Simulation summary

Formula	Symmetry	Case	Theory	Remark	Result
a-HfO2/a-InGa3Zn2O8 stack	-	O atom (bonded to 1 H at 0.97 Å and 1 Ga at 1.88 Å with an angle of 107°; bonded to the added H; 6.2 Å into the amorphous InGa3Zn2O8 from the interface) at an O vacancy with added 2 H (charge +4; 6.2 Å into the amorphous InGa3Zn2O8 from the interface) in a stack	PBEsol ΔSCF on HSE06 geometries	atoms' shifts narrowly missed their lab check; one small model of the interface; includes a wider rearrangement of the stack; atoms move off their sites; the passivant doesn't stay bonded at the defect	ΔE_B(O 1s) referenced to the average line position inside the a-InGa3Zn2O8 layer without the defect 1.01 eV; initial-state contribution to the O 1s core-level shift relative to the mean line position inside defect-free amorphous InGa3Zn2O8 0.48 eV; final-state contribution to the O 1s core-level shift relative to the mean line inside defect-free amorphous InGa3Zn2O8 0.53 eV
β-gallium(III) oxide	C2/m	Ca substitutional on Ga paired with a Ge substitutional on Ga, charge 0, on the Ga site with 6 O at 1.94 to 2.07 Å and the Ga site with 4 O at 1.84 to 1.87 Å, atom: O with 1 Ge at 1.73 Å, 1 Ga at 1.84 Å and 1 Ca at 2.21 Å, 1.7 Å from the defect	r2SCAN ΔSCF	such values missed their lab check	O 1s XPS chemical shift vs. the equivalent site in the defect-free crystal 0.30 eV; O 1s BE shift referenced to the mean over O sites in the pristine host 0.42 eV; initial-state contribution to the O 1s core-level shift relative to the same site in the perfect crystal 0.11 eV; ΔE_B(O 1s) due to final-state effects (vs. the same site in the pristine host) 0.19 eV
amorphous In-Ga-O with In:Ga = 1:1	-	O atom (neighbours Ga at 1.84 Å (which has 4 O), Ga at 1.85 Å (4 O), In at 2.20 Å (6 O)), sample 6, generated by quenching, no defect introduced	r2SCAN ΔSCF	not checked against measurements; a learned potential made the glass	O 1s core-level shift (CLS) from the mean O binding energy in the pristine film -0.26 eV
monoclinic hafnia	P21/c	Ca substitutional on Hf paired with a Sn substitutional on Hf, charge -2, atom: O with 1 Sn at 1.97 Å, 1 Hf at 2.04 Å and 1 Ca at 2.23 Å, 2.0 Å from the defect	PBEsol ΔSCF on r2SCAN geometries	such values missed their lab check	O 1s XPS chemical shift vs. the equivalent site in the defect-free crystal -0.85 eV; O 1s BE shift referenced to the mean over O sites in the pristine host -1.09 eV
amorphous Ga-Zn-O with Ga:Zn = 1:2	-	O atom (neighbours Ga at 1.89 Å (which has 5 O), Ga at 1.93 Å (5 O), Zn at 1.95 Å (4 O), Zn at 2.38 Å (4 O); 3.98 Å from the defect) at an O vacancy holding two H (charge 0; as two H on metals; the missing O was bonded to 2 Ga and 1 Zn; nearest metals Zn at 1.7 Å, Ga at 2.3 Å, Ga at 2.3 Å, Zn at 3.4 Å and Ga at 3.4 Å)	HSE06 ΔSCF on r2SCAN geometries	not checked against measurements; a learned potential made the glass	O 1s core-level shift (CLS) from the mean O binding energy in the pristine film 0.16 eV
amorphous SiO2 between Ru(0001) electrodes with 1.1 more O per nm²	-	O atom (bonded to 1 Si at 1.58 Å and 1 La at 2.25 Å with an angle of 110°; bonded to the added La; 3.5 Å into the amorphous SiO2 from the electrode's outer plane) at La on Si's site (2.8 Å into the amorphous SiO2 from the electrode's outer plane) in a stack	LAK ΔSCF on r2SCAN geometries	atoms' shifts narrowly missed their lab check; one small model of the interface; the shift's zero is unsure by a few tenths of an eV	O 1s core-level shift relative to the mean binding energy 3 to 5.5 Å from the metal in defect-free amorphous SiO2 -2.15 eV
rutile TiO2	P42/mnm	Au on Ti's site, charge +1, atom: O with 2 Ti at 1.98 to 2.00 Å and 1 Au at 1.99 Å, 2.0 Å from the defect	r2SCAN ΔSCF	such values missed their lab check	change in oxygen 1s binding energy from its perfect-crystal value 0.39 eV; initial-state contribution to the O 1s core-level shift relative to the perfect crystal 0.62 eV; final-state relaxation contribution to the O 1s BE shift from the perfect-lattice value -0.23 eV
monoclinic HfO2(001) sandwiched between TaN(001) electrodes	-	O atom (bonded to 2 Hf at 1.90 to 1.95 Å with an angle of 140°; 2.5 Å from the defect's centre; 2.7 Å into the monoclinic HfO2(001) from the electrode's outer plane) at an O vacancy (1.9 Å into the monoclinic HfO2(001) from the electrode's outer plane) in a stack	r2SCAN ΔSCF	atoms' shifts narrowly missed their lab check; one small model of the interface; the stack has a lower, rebuilt form; atoms move off their sites	ΔE_B(O 1s) relative to the same atom in the defect-free system -0.36 eV
amorphous In-Ga-Zn oxide (In:Ga:Zn = 3:2:1)	-	O atom (neighbours Ga at 1.86 Å (which has 5 O), Zn at 1.88 Å (3 O), In at 2.05 Å (5 O); 3.65 Å from the defect) at an O vacancy holding one H (charge +1; as H on metal; the missing O was bonded to 1 Ga and 3 Zn; nearest metals Ga at 1.8 Å, Zn at 2.1 Å, Zn at 2.4 Å, Zn at 2.5 Å and In at 3.2 Å)	r2SCAN ΔSCF	not checked against measurements; a learned potential made the glass; without the cell's charged background, about 0.2 eV higher per unit of positive charge	O 1s core-level shift (CLS) from the mean O binding energy in the pristine film 0.47 eV
InGaZnO4 in a low-density amorphous state at 4.75 g/cm³	-	O atom (neighbours Ga at 2.01 Å (which has 4 O), Zn at 2.05 Å (4 O), Zn at 2.06 Å (4 O), In at 2.23 Å (6 O); 2.28 Å from the defect) at an O vacancy (charge +2; the missing O was bonded to 2 Ga and 2 Zn; nearest metals Ga at 1.7 Å, Zn at 2.1 Å, Ga at 2.5 Å, Zn at 2.7 Å and Ga at 3.1 Å)	LAK ΔSCF on r2SCAN geometries	not checked against measurements; a learned potential made the glass; includes a lasting rearrangement of the glass; without the cell's charged background, about 0.2 eV higher per unit of positive charge	O 1s core-level shift (CLS) from the mean O binding energy in the pristine film 0.51 eV
a-HfO2/a-SiO2 stack	-	O atom (bonded to 3 Hf at 2.00 to 2.29 Å; 2.4 Å from the defect's centre; 1.7 Å into the amorphous HfO2 from the interface) at interstitial H (charge -1; 0.4 Å into the amorphous SiO2 from the interface) in a stack	HSE06 ΔSCF	atoms' shifts narrowly missed their lab check; one small model of the interface; includes a wider rearrangement of the stack; not converged with the cell's size	ΔE_B(O 1s) referenced to the average line position inside the a-HfO2 layer without the defect -0.80 eV
a-HfO2/a-In2O3 stack	-	O atom (bonded to 3 In at 2.08 to 2.19 Å; 3.0 Å from the defect's centre; 3.1 Å into the amorphous In2O3 from the interface) at an In vacancy with added 3 H (charge +2; 3.5 Å into the amorphous In2O3 from the interface) in a stack	r2SCAN ΔSCF on HSE06 geometries	atoms' shifts narrowly missed their lab check; one small model of the interface; includes a wider rearrangement of the stack	ΔE_B(O 1s) relative to the same atom in the defect-free system 0.17 eV